DFT results

crystal, space group, theory, result
ZnAl4As4Se, "R3m, rhombohedral", r²SCAN, Se c-axis RMS displacement at 298 K 0.085 angstrom; 298 K rms displacement ⟨u_⊥c²⟩^(1/2) of selenium atoms 0.095 angstrom
AuOCl, "R-3, rhombohedral", r²SCAN, Au c-axis RMS displacement at 298 K 0.090 angstrom; 298 K rms displacement ⟨u_⊥c²⟩^(1/2) of gold atoms 0.090 angstrom; O c-axis RMS displacement at 298 K 0.102 angstrom; 298 K rms displacement ⟨u_⊥c²⟩^(1/2) of oxygen atoms 0.099 angstrom; Cl c-axis RMS displacement at 298 K 0.125 angstrom; 298 K rms displacement ⟨u_⊥c²⟩^(1/2) of chlorine atoms 0.157 angstrom